- AuAl2 (Fm-3m), Cl at a vacancy trap on the Au sublattice, Cl next to 8 Al: DFT-r2SCAN (remark: rough, from a coarse k-mesh) relaxation volume 11.3 Å³
- amorphous HfO2 film surface with an areal OH density of 6.7/nm², tetrakis(dimethylamido)hafnium adsorbed on a full inhibitor layer of 1,3-dimethylimidazol-2-ylidene (bound by IMe + H* → C5H9N2*; 0.8 per nm²), 1.19 nm² cell: ωB97M-V//r2SCAN+rVV10 (remark: not checked against measurements; crowded by its periodic images; one patch of a glass that a learned potential made) molecular adsorption energy (negative if bound) -2.40 eV
- CH3N(CH3)CH2CH adsorbed on Si-terminated CoSi2(111): RPBE//rev-vdW-DF2 (remark: the same calculation in rev-vdW-DF2 missed its lab check) formation energy (against CH4(g), NH3(g) and H2(g)) 4.52 eV
- AlN, Al vacancy paired with C substituting for N, charge -1, spin 1/2, about Cs symmetry, nucleus: Al with 3 N at 1.87 to 1.92 Å and 1 C at 1.94 Å, 3.12 Å from the atom with the most spin: DFT-HSE06 (remark: this charge is never the stable one) quadrupole coupling eQVzz/h of ²⁷Al 5.55 MHz, field-gradient asymmetry η 0.65, net spin on the atom (in its Voronoi cell) 0.000 electrons, net p spin on the atom (in its PAW sphere) 0.001 electrons
- methylated amorphous SiO2 with 2.8 Si-CH3/nm² and 1.4 OH/nm² (model of SiOCH), reaction OH* + AcOH → OAc* + H2O (AcOH = acetic acid), 1.45 nm² cell: HSE06-D3(BJ)//r2SCAN+rVV10 (remark: r2SCAN+rVV10 missed its lab check on barriers; one patch of a glass that a learned potential made; the slab may have a lower form) transition-state energy (relative to the separated reactants) 0.05 eV
- hydroxylated monoclinic ZrO2 (-111) surface with a bridging OH density of 4.5 nm⁻², reaction OH* + BuPO3H2 → O2P(OH)Bu* + H2O (BuPO3H2 = butylphosphonic acid), 1.33 nm² cell, gas at 10 Pa: transition-state theory on ωB97M-V//r2SCAN+rVV10 (remark: r2SCAN+rVV10 missed its lab check on sticking probabilities; an upper limit; includes a rearrangement of the surface; no saddle was found; with estimated vibrations) log10 of the net rate per site in s⁻¹, ignoring competing reactions (150 °C) 4.3, log10 of the net rate per site in s⁻¹, ignoring competing reactions (250 °C) 4.3, log10 of the net rate per site in s⁻¹, ignoring competing reactions (350 °C) 4.3, log10 of the net rate per site in s⁻¹, ignoring competing reactions (450 °C) 4.2
- amorphous In-Ga-Zn oxide (In:Ga:Zn = 3:2:1), O atom (bonded to 3 In and 1 Ga; 3.30 Å from the defect) at an O vacancy (charge 0; the missing O was bonded to 2 In and 2 Ga; nearest metals In at 1.9 Å, Ga at 2.2 Å, In at 2.3 Å, Ga at 2.4 Å and In at 2.9 Å): LAK on r2SCAN geometries (remark: such values missed their lab check; a learned potential made the glass) quadrupole coupling C_Q of ¹⁷O 1.87 MHz
- β-Ga2O3 (C2/m), Ge on Ga's site next to a vacancy of Ga, charge 0, spin 1, on the Ga site with 4 O at a mean 1.84 Å and the Ga site with 4 O at a mean 1.84 Å, about C2h symmetry, nucleus: Ga with 6 O at 1.92 to 2.11 Å, 3.47 Å from the atom with the most spin, mean of 2 alike: r2SCAN on HSE06 geometries (remark: the isotropic part lacks core polarization; in a test radical the isotropic part was over 25% off the all-electron value) isotropic ⁶⁹Ga hyperfine coupling a -1.64 MHz, axial ⁶⁹Ga hyperfine coupling b (A∥ = a + 2b) 0.21 MHz
- reaction Cu(acac)* → Cu(CH3C(O)CHC(CH2)O)* + H* on Cu(111), acac: acetylacetonate: r2SCAN+rVV10//rev-vdW-DF2 (remark: this method puts whole depositions too far uphill) reaction energy (each species adsorbed separately) 0.30 eV
- 4H-SiC, C vacancy paired with As substituting for Si, 4H polytype, charge 0, spin 1/2, on the hexagonal site of Si and the quasi-cubic site of C, about Cs symmetry, nucleus: Si with 3 C at 1.88 Å, with the most spin: r2SCAN on HSE06 geometries (remark: the isotropic part lacks core polarization) isotropic ²⁹Si hyperfine coupling a -455 MHz, axial ²⁹Si hyperfine coupling b (A∥ = a + 2b) -50.1 MHz
- ordered In0.125Al0.875N (Cm), Mo substituting for In, an ordered alloy: DD-RSH-CAM distance from the Mo atom to its nearest neighbour, N (charge +3) 1.84 Å, displacement of the Mo atom from the lattice site (charge +3) 0.04 Å, distance from the Mo atom to its nearest neighbour, N (charge +2) 1.89 Å, displacement of the Mo atom from the lattice site (charge +2) 0.06 Å, distance from the Mo atom to its nearest neighbour, N (charge +1) 1.95 Å, displacement of the Mo atom from the lattice site (charge +1) 0.09 Å
- gas-phase dissociative ionization e⁻ + RhCp(CO)(PH3) → Rh(CO)(PH3) + Cp⁺ + 2 e⁻: r2SCAN-D4//ωB97X-D3(BJ) (remark: not checked against measurements) thermochemical threshold energy at 0 K 11.86 eV
- gaseous ZnMe2(PMe3)⁺, doublet, cation of: dimethyl(trimethylphosphine)zinc: ωB97X-D3(BJ) Hirshfeld charge on the Zn atom 0.46 e, least positive Hirshfeld charge on one methyl ligand -0.14 e, most positive Hirshfeld charge on one methyl ligand 0.14 e, Hirshfeld charge on the trimethylphosphine ligand 0.53 e, Hirshfeld spin population on the Zn atom 0.12, lowest Hirshfeld spin population on one methyl ligand 0.09
- B interstitial at the Σ5 (210)/[001] symmetric tilt GB in NiSi2 (fluorite structure), one solute atom per 1.30 nm²: DFT-r2SCAN (remark: not checked against measurements; the fracture surfaces are metastable; the cut leaves faces that lie above the crystal's plain ones) Rice-Wang change in the work of separation per solute atom (negative if embrittling) (solute at its most stable site on either fracture surface) 0.37 eV, change in the work of separation per area (solute at its most stable site on either fracture surface) 0.05 J/m², free-surface segregation energy from an interstitial site in bulk NiSi2 (negative if bound) (solute at its most stable site on either fracture surface) -3.30 eV
- germanium-doped Hf0.5Zr0.5O2, antipolar orthorhombic phase (Pbca), dopant concentration 6.25% of cation sites, clamped to the polar phase's (111) plane at -1% biaxial strain, in its own lowest orientation, one quasi-random Hf15Zr15Ge2O64 cell: DFT-PBEsol (remark: not checked against measurements) shortest edge of the pseudocubic cell 4.990 Å, middle edge of the pseudocubic cell 5.030 Å, longest edge of the pseudocubic cell 5.213 Å
- gas-phase reaction WF5 + NH3 → WF4(NH2) + HF: r2SCAN-D4//ωB97M-V (remark: not checked against measurements; the reactants first form a complex; the barrier from the reactants' complex may be much higher) activation enthalpy at 298 K (one step, from separated reactants) -15.8 kJ/mol
- Mo–La pair (neutral atoms, isolated), lowest electronic state found, head-on collision, by centre-of-mass energy: scalar-relativistic Hartree-Fock (remark: not checked against measurements) distance of closest approach (at 3 eV) 2.084 Å, distance of closest approach (at 10 eV) 1.763 Å, distance of closest approach (at 30 eV) 1.510 Å, distance of closest approach (at 100 eV) 1.233 Å, distance of closest approach (at 300 eV) 0.978 Å, distance of closest approach (at 1000 eV) 0.714 Å
- the aqueous cleavage of the Si-Si bond of SiH3-SiH3 (a cluster model of silicon) by water (helped by F⁻), 3 further explicit waters, etchant at 1 mol/L, an alternative to the lowest path found, associative path: r2SCAN-D4/SMD//B3LYP-D4 (remark: this method missed its lab check) Gibbs energy barrier at 25 °C (largest rise from the reactants or any minimum reached first) 102.4 kJ/mol
- rhombohedral YOF (R-3m), Ga on Y's site: DD-RSH-CAM (remark: the host's gap may be too wide) transition level above valence band (0/-2) 6.42 eV, transition level below conduction band (0/-2) 2.10 eV
- CH2CCHCHCHCHCC* → CH2CCHCH* + CHCHCC* step on the Si-terminated PtSi(011) surface, indexed with b < a < c: harmonic transition-state theory on rev-vdW-DF2 (remark: this method missed its lab check on barriers; a much lower path may exist) log10 of the forward rate constant in s⁻¹ (200 °C) -8.5, log10 of the forward rate constant in s⁻¹ (300 °C) -4.9, log10 of the forward rate constant in s⁻¹ (400 °C) -2.4, log10 of the backward rate constant in s⁻¹ (300 °C, per site at unit coverages) -6.9
- gas-phase dissociative electron attachment e⁻ + InMe2(acac) → InMe(acac) + CH3⁻, acac: acetylacetonato: ωB97M-V//ωB97X-D3(BJ) (remark: not checked against measurements) thermochemical threshold energy at 0 K 2.80 eV
- SiO2 on Si0.75Ge0.25(001) pseudomorphic to Si, Si atom (bonded to 3 Si at 2.36 to 2.38 Å and 1 Ge at 2.38 Å; 2.6 Å from the defect's centre; 3.2 Å into the Si0.75Ge0.25 from the interface) at interstitial H (charge -1; 3.4 Å into the Si0.75Ge0.25 from the interface) in a stack: DFT-HSE06 (remark: one small model of the interface; the alloy is an ordered stand-in) intrinsic-atomic-orbital (IAO) charge of Si (ground state) 0.01 e
- alpha-Al2O3 (R-3c), Mn substituting for Al, charge +1, 3 unpaired electrons, no free-carrier scattering, 1e20 defects/cm³, averaged over directions: r2SCAN + T-matrix and Boltzmann transport (remark: this method missed its lab check on dopants that give free carriers; leaves out scattering by the defect's spin or reorientation) lattice thermal conductivity at 300 K (with only the defect's mass change) 36.6 W/(m K)
- reaction SiH3N(CH3)2(g) + SiHCl3(g) → CH3N(CH3)SiH2SiCl3(g) + H2(g): CCSD(T)//ωB97X-D3(BJ) (remark: not checked against measurements) reaction enthalpy at 298 K 5.8 kJ/mol